* orthorhombic Ca5V3O12 (calcium vanadium oxide) [Pnma]: r²SCAN+U formation energy -3.03 eV/atom
* Li4Br3Cl [Pmn21]: r2SCAN mean Bader charge (Li) 0.90 e, mean Bader charge (Br) -0.89 e, mean Bader charge (Cl) -0.92 e
* hexagonal Zr-Ti-Al compound ZrTi5Al3 [P6_3/mcm]: r2SCAN formation energy -0.33 eV/atom
* monoclinic Na3Sr2PdO6 (sodium strontium palladium oxide) [C2/m]: r2SCAN states at the Fermi level 0.53 per eV per atom